DFT results

crystal; symmetry; functional; lowest optical-branch frequency at the BZ center (negative for an imaginary mode) [cm⁻¹]
stannite Cu2SiTe4Zn; #121; PET-OMAD-S (machine-learned potential); 51.45